Simulation summary

Within RPBE//r2SCAN+rVV10, the reaction ZrCl4 → ZrCl3* + Cl* (dissociative adsorption) on bare wurtzite ZnO(10-10) (simulation cell of area 1.34 nm²) (remark: r2SCAN+rVV10 missed its lab check on barriers) is found to have an E_a (from the adsorbed state) of 0.28 eV, a ΔE_TS (vs. separated reactants) of -1.72 eV and a reverse barrier height of 0.13 eV.
Within HSE06-D3(BJ)//r2SCAN+rVV10, the etch step H(g) → H (on the site's neighbour Si), with the surface's Si-Si parted (the first reaction of H• near the Si-Si back bond of (*Si)2(*SiH)SiH; biaxially strained by +2%) on Si(100)(2×1) with two H atoms per dimer (one on each Si) (in-plane cell area of 1.23 nm²) (remark: its k-points omit Γ, so the gap may be too wide) is found to have a theoretical thin-slab bandgap (before the etch step, surface states included) of 2.08 eV, a position of the slab's highest filled level prior to reaction, with the vacuum level set to zero of -5.68 eV, an E_LUMO (slab, before reaction, vs. vacuum) of -3.60 eV and a theoretical electronic gap of the thin slab model with surface-bound products, counting surface states of 1.18 eV.
the reaction Co(iPr-amd)2(g) + 12 HCOOH(g) → Co(s) + 4 HCN(g) + 24 CO(g) + 27 H2(g) (iPr-amd: N,N'-diisopropylacetamidinate) was studied in ωB97M-V with measured sublimation enthalpies (remark: this method missed its lab check), where its ΔH(298 K) of reaction equals 28.12 eV.
An O atom (bonded to 1 In and 2 Zn at 1.97 to 2.10 Å) in amorphous In-Zn-O with In:Zn = 1:3 (pristine, quenched model 5) was studied in r2SCAN with semicore states (remark: such values missed their lab check; a learned potential made the glass; the sign means little, as η is near 1), where its ¹⁷O quadrupolar coupling constant C_Q equals -2.13 MHz.
A boron interstitial defect (B_i) in beta-silicon nitride was studied in HSE06 hybrid DFT (remark: a lower state may be missing; the guest may have taken a host atom's site; the host's gap may be too narrow; this method missed its lab check), where its (+/0) donor level above the valence band equals 3.48 eV and its (+/0) donor level below the conduction band equals 2.28 eV.
Within r2SCAN+rVV10, the reaction Si-O + CH3OH → Si-OCH3 + H-O of one molecule with one Si-O bond in Si2N2O in the amorphous state (at a typical Si–O–Si linkage of 114°, breaking bond 1.64 Å, target Si bonded to 1 O and 3 N, leaving O to 2 Si) (remark: a learned potential made the glass; the attacked bond doesn't fully break; a higher saddle may lie on the way) is found to have a zero-point correction to E_TS, with the free gas and the empty glass as reference of 0.05 eV.
The band of the bend of OH bonded to Hf and Si (one mode per cell) at the reacting site after the step B-O-H* + HfCl4 → B-O-HfCl3* + HCl (earlier: BCl3 binds at O-H and loses Cl as HCl, then H2O replaces the grafted group's Cl with OH, releasing HCl (twice)) on hydroxylated α-cristobalite SiO2(101) (single silanols, 4.9 OH/nm²) (simulation cell of 1.6 nm²) was studied in DFT (PBEsol) (remark: not checked against measurements; the product may have lower forms), where its infrared intensity per cell for polarization perpendicular to the surface equals 300 km/mol.
Within r2SCAN meta-GGA, an O atom (neighbours Ga at 1.87 Å (which has 4 O), Zn at 1.97 Å (4 O), Zn at 2.03 Å (4 O), Zn at 2.43 Å (5 O); 2.29 Å from the defect) at an O vacancy (charge +2; the missing O was bonded to 1 Ga and 2 Zn; nearest metals Zn at 2.0 Å, Ga at 2.0 Å, Zn at 2.2 Å, Ga at 3.2 Å and Zn at 3.2 Å) in amorphous Ga-Zn-O with Ga:Zn = 1:2 (remark: not checked against measurements; a learned potential made the glass; includes a lasting rearrangement of the glass; without the cell's charged background, about 0.2 eV higher per unit of positive charge; with the core hole its sign may differ) is found to have an initial-state contribution to the O 1s binding energy shift from the average over O atoms in the defect-free film of 0.28 eV and an initial-state oxygen 1s core-electron binding energy minus that of the same atom without the defect of 0.62 eV.
The reaction ZrCp(NMe2)3 → Zr(C5H5)(NMe2)2* + NMe2* (dissociative adsorption) on bare Ge(100), with buckled dimers (p(2×2)) (surface supercell of 1.28 nm²) was studied in r2SCAN+rVV10 (remark: this method missed its lab check on barriers; a higher saddle may lie on the way; the saddle covers only a later part of the step; the saddle covers only part of the step), where its reverse reaction barrier equals 0.24 eV.
Within r2SCAN meta-GGA, an O atom (bonded to 2 In and 3 Zn; to 2 In and 4 Zn without the defect; 2.41 Å from the defect) at an O vacancy (charge +2; the missing O was bonded to 2 In and 2 Zn; nearest metals Zn at 2.1 Å, In at 2.2 Å, In at 2.3 Å, Zn at 2.4 Å and Zn at 3.2 Å) in amorphous mixed oxide of indium, gallium and zinc in the atomic proportions 5:1:6 (remark: not checked against measurements; a learned potential made the glass; without the cell's charged background, about 0.2 eV higher per unit of positive charge; with the core hole its sign may differ) is found to have an initial-state contribution to the O 1s binding energy shift from the average over O atoms in the defect-free film of 0.17 eV and an initial-state oxygen 1s core-electron binding energy minus that of the same atom without the defect of 0.30 eV.
a single Ag adatom at a close-packed step on the Rh(100) surface was studied in DFT (PBEsol) (remark: the same calculation in r2SCAN+rVV10 missed its lab check on metal adatoms), where its adsorption energy at the step foot, relative to the free atom (negative = bound) equals -3.450 eV.
ZrO2 in Pca21 (polar orthorhombic structure, axes b < c < a, in shear on (001) along [010], other stresses relaxed) was studied in r2SCAN meta-GGA, where its strain perpendicular to the slip plane at a shear strain of 1.4% equals 0.0 %, its strain perpendicular to the slip plane at a shear strain of 3.5% equals 0.0 %, its strain perpendicular to the slip plane at a shear strain of 5.2% equals 0.1 %, its strain perpendicular to the slip plane at a shear strain of 6.1% equals 0.1 %, its strain perpendicular to the slip plane at a shear strain of 7% equals 0.1 % and its strain perpendicular to the slip plane at a shear strain of 8.8% equals 0.2 %.
The reaction Hf* + 4 F* + 3 CH3OH(g) → Hf vacancy + HfF(OCH3)3(g) + 3 HF(g) at a top Hf atom (originally bonded to 6 F) on (-111) facet of HfF4 (cell area 1.78 nm²) was studied in r2SCAN+rVV10 (remark: this method missed its lab check on which materials etch), where its overall energy of reaction per atom etched equals 4.27 eV.
Within (RPA+rSE)@PBEsol//r2SCAN+rVV10, the reaction HF(g) → HF(surface, split or whole) on initially bare α-Al2O3(1-102), after adsorbing 1.6 HF per nm² (1.22 nm² cell) (remark: not checked against measurements) is found to have a mean energy change of the reaction on going from zero to this coverage of -2.22 eV.
Within HSE06//r2SCAN+rVV10, hydroxylated MgO(111), with 13.1 bridging OH per nm², after adsorbing 1.1 HCl per nm² (0.92 nm² cell) is found to have an energy of the highest occupied electronic state in the slab's upper half, with the vacuum level at zero of -6.91 eV and a vacuum-referenced CBM projected on the upper half of the slab of -1.62 eV.
Within DFT (PBEsol), bulk diffusion of S in Mo (remark: the same calculation in r2SCAN missed its lab check) is found to have a diffusion activation energy Q, including any defect formation of 3.11 eV.